{"formula": "amorphous Ga-Zn mixed oxide with a molar Ga-to-Zn ratio of 2:1", "case": "O atom (bonded to 2 Ga and 1 Zn; 2.53 Å from the defect) at interstitial H (charge +1; as a hydroxyl; nearest metals Ga at 2.4 Å, Zn at 2.5 Å, Zn at 2.5 Å, Ga at 2.7 Å and Ga at 2.8 Å)", "xc": "HSE06 on r2SCAN geometries", "remark": "such values missed their lab check; a learned potential made the glass", "quadrupole coupling C_Q of ¹⁷O [MHz]": 5.99}
{"formula": "amorphous Ga-Zn mixed oxide with a molar Ga-to-Zn ratio of 1:1", "case": "O atom (bonded to 1 Ga and 3 Zn; 3.50 Å from the defect) at an O vacancy holding two H (charge +2; as one H on metal and a hydroxyl; the missing O was bonded to 2 Ga and 2 Zn; nearest metals Ga at 1.8 Å, Zn at 2.6 Å, Zn at 2.9 Å, Ga at 3.0 Å and Zn at 3.1 Å)", "xc": "DFT (r2SCAN)", "remark": "such values missed their lab check; a learned potential made the glass", "quadrupole coupling C_Q of ¹⁷O [MHz]": 1.97, "field-gradient asymmetry η": 0.14}
{"formula": "a-In–Ga–Zn–O with cation ratio In:Ga:Zn = 5:1:3", "case": "O atom (bonded to 1 In and 3 Zn; 3.68 Å from the defect) at interstitial H (charge +1; as a hydroxyl; nearest metals Zn at 2.4 Å, In at 2.5 Å, In at 2.8 Å, In at 3.0 Å and In at 3.1 Å)", "xc": "LAK on r2SCAN geometries", "remark": "such values missed their lab check; a learned potential made the glass", "quadrupole coupling C_Q of ¹⁷O [MHz]": -1.88}
{"formula": "reduced-density amorphous InGaZnO4 (ρ = 5.24 g cm⁻³)", "case": "O atom (bonded to 1 In and 2 Zn; 2.97 Å from the defect) at an O vacancy holding one H (charge -1; as H on metal; the missing O was bonded to 2 Ga and 1 Zn; nearest metals Ga at 1.8 Å, Zn at 2.0 Å, Ga at 2.8 Å, Zn at 3.1 Å and Zn at 3.6 Å)", "xc": "LAK on r2SCAN geometries", "remark": "such values missed their lab check; a learned potential made the glass; it may ionize in a larger cell; metals trap two of the electrons, and in HSE06 such forms are almost never as stable as charge +1", "quadrupole coupling C_Q of ¹⁷O [MHz]": 2.68}
{"formula": "amorphous In-Ga mixed oxide with a molar In-to-Ga ratio of 3:1", "case": "O atom (bonded to 2 In and 1 Ga; 3.43 Å from the defect) at interstitial H (charge -1; as a hydroxyl; nearest metals In at 2.6 Å, Ga at 2.8 Å, Ga at 2.8 Å, In at 2.9 Å and Ga at 3.0 Å)", "xc": "LAK on r2SCAN geometries", "remark": "such values missed their lab check; a learned potential made the glass; it may ionize in a larger cell; metals trap two of the electrons, and in HSE06 such forms are almost never as stable as charge +1; the sign means little, as η is near 1", "quadrupole coupling C_Q of ¹⁷O [MHz]": 3.74}
{"formula": "amorphous In-Ga-Zn oxide (In:Ga:Zn = 1:2:1)", "case": "O atom (of a hydroxyl; neighbours Ga at 1.87 Å (which has 4 O), In at 2.21 Å (6 O), Zn at 2.30 Å (5 O); H at 0.977 Å; 0.98 Å from the defect) at interstitial H (charge +1; as a hydroxyl; nearest metals Ga at 2.4 Å, Zn at 2.7 Å, In at 2.7 Å, Ga at 2.8 Å and In at 3.0 Å)", "xc": "LAK on r2SCAN geometries", "remark": "such values missed their lab check; a learned potential made the glass", "quadrupole coupling C_Q of ¹⁷O [MHz]": -6.54, "field-gradient asymmetry η": 0.75}
{"formula": "amorphous In2O3", "case": "O atom (neighbours In at 2.01 Å (which has 5 O), In at 2.06 Å (5 O), In at 2.12 Å (6 O); 2.94 Å from the defect) at an O vacancy (charge +2; the missing O was bonded to 4 In; nearest metals In at 2.5 Å, In at 2.6 Å, In at 2.6 Å, In at 2.8 Å and In at 3.3 Å)", "xc": "HSE06 on r2SCAN geometries", "remark": "such values missed their lab check; a learned potential made the glass; the sign means little, as η is near 1", "quadrupole coupling C_Q of ¹⁷O [MHz]": 4.98, "field-gradient asymmetry η": 1}
{"formula": "a-In–Ga–Zn–O with cation ratio In:Ga:Zn = 1:4:1", "case": "O atom (bonded to 1 In and 2 Ga at 1.85 to 2.14 Å), pristine, quenched model 1", "xc": "r2SCAN with semicore states", "remark": "such values missed their lab check; a learned potential made the glass", "quadrupole coupling C_Q of ¹⁷O [MHz]": 5.82}
{"formula": "a-In–Ga–Zn–O with cation ratio In:Ga:Zn = 4:1:1", "case": "O atom (bonded to 3 In; 1.74 Å from the defect) at interstitial H (charge +1; as a hydroxyl; nearest metals In at 2.6 Å, In at 2.6 Å, In at 2.7 Å, In at 3.2 Å and In at 3.5 Å)", "xc": "DFT (r2SCAN)", "remark": "such values missed their lab check; a learned potential made the glass; the structure isn't a minimum in HSE06; the sign means little, as η is near 1", "quadrupole coupling C_Q of ¹⁷O [MHz]": -4.00, "field-gradient asymmetry η": 0.92}
{"formula": "a-In–Ga–Zn–O with cation ratio In:Ga:Zn = 1:1:2", "case": "O atom (bonded to 2 In, 1 Ga and 1 Zn at 1.84 to 2.22 Å), pristine, quenched model 1", "xc": "LAK on r2SCAN geometries", "remark": "such values missed their lab check; a learned potential made the glass", "quadrupole coupling C_Q of ¹⁷O [MHz]": -3.52}
{"formula": "a-In–Ga–Zn–O with cation ratio In:Ga:Zn = 2:1:2", "case": "O atom (bonded to 2 In and 1 Zn at 1.96 to 2.05 Å), pristine, quenched model 1", "xc": "HSE06 on r2SCAN geometries", "remark": "such values missed their lab check; a learned potential made the glass", "quadrupole coupling C_Q of ¹⁷O [MHz]": -4.32}
{"formula": "a-In–Ga–Zn–O with cation ratio In:Ga:Zn = 1:1:4", "case": "O atom (bonded to 1 In and 3 Zn; 3.48 Å from the defect) at an O vacancy (charge 0; the missing O was bonded to 4 Zn; nearest metals Zn at 1.5 Å, Zn at 1.8 Å, Zn at 1.9 Å, Zn at 3.2 Å and Zn at 3.3 Å)", "xc": "HSE06 on r2SCAN geometries", "remark": "such values missed their lab check; a learned potential made the glass", "quadrupole coupling C_Q of ¹⁷O [MHz]": 3.25}
{"formula": "a-In–Ga–Zn–O with cation ratio In:Ga:Zn = 1:3:2", "case": "O atom (bonded to 1 In and 2 Zn; 3.45 Å from the defect) at an O vacancy (charge 0; the missing O was bonded to 1 In and 2 Ga; nearest metals Ga at 1.5 Å, Ga at 1.6 Å, In at 2.7 Å, Zn at 3.3 Å and In at 3.5 Å)", "xc": "DFT (r2SCAN)", "remark": "such values missed their lab check; a learned potential made the glass", "quadrupole coupling C_Q of ¹⁷O [MHz]": 6.10, "field-gradient asymmetry η": 0.53}
{"formula": "amorphous In-Ga-Zn oxide (In:Ga:Zn = 1:3:6)", "case": "O atom (bonded to 1 In, 1 Ga and 1 Zn; 3.80 Å from the defect) at an O vacancy (charge 0; the missing O was bonded to 2 In, 1 Ga and 1 Zn; nearest metals Zn at 1.8 Å, In at 1.8 Å, Ga at 2.3 Å, In at 2.6 Å and Zn at 3.3 Å)", "xc": "DFT (r2SCAN)", "remark": "such values missed their lab check; a learned potential made the glass; it may ionize in a larger cell", "quadrupole coupling C_Q of ¹⁷O [MHz]": 6.03, "field-gradient asymmetry η": 0.38}
{"formula": "amorphous In-Zn mixed oxide with a molar In-to-Zn ratio of 1:2", "case": "O atom (bonded to 1 In and 3 Zn; 3.17 Å from the defect) at interstitial H (charge +1; as a hydroxyl; nearest metals Zn at 2.5 Å, In at 2.5 Å, In at 2.7 Å, In at 2.7 Å and In at 2.8 Å)", "xc": "HSE06 on r2SCAN geometries", "remark": "such values missed their lab check; a learned potential made the glass", "quadrupole coupling C_Q of ¹⁷O [MHz]": 2.15}
{"formula": "a-In–Ga–Zn–O with cation ratio In:Ga:Zn = 5:1:6", "case": "O atom (bonded to 1 In and 3 Zn at 2.00 to 2.11 Å), pristine, quenched model 2", "xc": "r2SCAN with semicore states", "remark": "such values missed their lab check; a learned potential made the glass", "quadrupole coupling C_Q of ¹⁷O [MHz]": -3.38}